Simulation summary

orthorhombic BaSrHf2O6 (Imm2, No. 44) (P = 10 GPa) was studied in r2SCAN (remark: doubtful: two programs disagree under PBEsol), where its shortest Ba–neighbor distance in the first coordination shell equals 2.614 Å.
Within PBEsol, monoclinic Ba2Sc4HfZrO12 (Pm, No. 6) is found to have a shortest Ba–neighbor distance in the first coordination shell of 2.499 Å and a maximum distance from Ba to its first-shell neighbors of 2.806 Å.